Computed values

HSE06+BSE run on MgGeN2 (R-3m), -2% biaxial strain in the (10-10) plane finished: real part of the complex refractive index at 589 nm with excitonic effects = 2.460
TM run on alpha-TiAu finished: enthalpy of formation = -0.42 eV per atom